First-principles data

Calculations on a H–vacancy defect pair (H_i–V_N) in c-BN (charge +1, spin 1/2, about C3v symmetry, nucleus: B with 4 N at 1.55 to 1.59 Å, 4.3 Å from the atom with the most spin, mean of 3 alike) with hybrid DFT (HSE06) (remark: in a test radical the isotropic part was over 25% off the all-electron value) yield a ¹¹B Fermi contact term A_iso of 6.97 MHz and a ¹¹B anisotropic hyperfine constant b (A∥ = a + 2b) of 0.96 MHz.